Calculated properties

Within DFT-PBEsol, Co₂B [I4/mcm] (-0.5% [110] uniaxial strain) is found to have a mean strain normal to the load axis of 0.179 %.
Within DFT-r2SCAN, Ba₂AgAu₄Sb₃ [P4̄m2] (+0.75% [110] uniaxial strain) is found to have a mean strain normal to the load axis of -0.283 %.
Within r2SCAN+D3(BJ), Nb₃TeI₇ [P3m1] (+0.8% [112̄0] uniaxial strain) is found to have a mean strain normal to the load axis of -0.172 %.
Within DFT-r2SCAN, HfCo₄Ge₆ [I4̄2m] (-0.5% [110] uniaxial strain) is found to have a mean strain normal to the load axis of 0.204 %.
Within DFT-r2SCAN, Ta₅Nb₄ [I4/mmm] (+3% [001] uniaxial strain) is found to have a mean strain normal to the load axis of -1.024 %.
Within DFT-PBEsol, Co₅Ni₂Si₂Ge₂ [P3m1] (+1% [112̄0] uniaxial strain) is found to have a mean strain normal to the load axis of -0.347 %.
Ta₂Co [I4/mcm] (-0.8% [001] uniaxial strain) was studied in DFT-r2SCAN, where its mean strain normal to the load axis equals 0.208 %.
VZrCN [R3m] (-0.5% [0001] uniaxial strain) was studied in DFT-r2SCAN, where its mean strain normal to the load axis equals 0.127 %.
InGa3Al4N8 [P3m1] (+1.5% uniaxial strain along [0001]) was studied in DFT-HSE06, where its mean strain normal to the load axis equals -0.305 %.
Ge₂As₂Te₅ [P3̄m1] (+0.5% [0001] uniaxial strain) was studied in r2SCAN+rVV10, where its mean strain normal to the load axis equals -0.089 %.
NbTe₂ [P6̄m2] (-1% [11̄00] uniaxial strain) was studied in r2SCAN+D3(BJ), where its mean strain normal to the load axis equals 0.225 %.
Zr₄Pd₅In [P4/mmm] (+2% [110] uniaxial strain) was studied in DFT-r2SCAN, where its mean strain normal to the load axis equals -0.824 %.
Within DFT-r2SCAN, La₂Pt₂CuAuZn₄ [P4̄m2] (+2.25% [110] uniaxial strain) is found to have a mean strain normal to the load axis of -1.019 %.
Within DFT-HSE06, Ga5Al2Sb7 [I-4m2] (+2.4% uniaxial strain along [001]) is found to have a mean strain normal to the load axis of -0.710 %.
Within DFT-r2SCAN, Ta2WB6 [R-3m] (+1% uniaxial strain along [11-20]) is found to have a mean strain normal to the load axis of -0.284 %.
1T-PdSe₂ [P3̄m1] (+2.4% [0001] uniaxial strain) was studied in DFT-r2SCAN, where its mean strain normal to the load axis equals -0.360 %.
hexagonal close-packed Ni (-1.5% [0001] uniaxial strain) was studied in DFT-PBEsol, where its mean strain normal to the load axis equals 0.444 %.
Co₇Ag [P6̄m2] (-1.2% [112̄0] uniaxial strain) was studied in DFT-PBEsol, where its mean strain normal to the load axis equals 0.360 %.
Within DFT-r2SCAN, Y₅C [R3̄m] (+2.4% [11̄00] uniaxial strain) is found to have a mean strain normal to the load axis of -0.555 %.
ordered Sc₀.₁₂₅Al₀.₇₅Ga₀.₁₂₅N [P3m1] (+2.4% [0001] uniaxial strain) was studied in DFT-r2SCAN, where its mean strain normal to the load axis equals -0.479 %.
Within DFT-r2SCAN, Sc3Sb2Te [P63/mmc] (+2% uniaxial strain along [1-100]) is found to have a mean strain normal to the load axis of -0.556 %.
Within DFT-r2SCAN, Li2CaAg2As2 [R-3m] (-0.75% uniaxial strain along [0001]) is found to have a mean strain normal to the load axis of 0.072 %.
Within r2SCAN+D3(BJ), 3R-NbS₂ [R3m] (+3% [112̄0] uniaxial strain) is found to have a mean strain normal to the load axis of -0.713 %.
Within DFT-PBEsol, Ti3Cu4 [I4/mmm] (-1.5% uniaxial strain along [110]) is found to have a mean strain normal to the load axis of 0.378 %.